First-principles data

Crystal, Space group, Functional, Theoretical E_g [eV]
rhombohedral SmTlS₂, R3̄m, optB86b-vdW+U+SOC, 0.38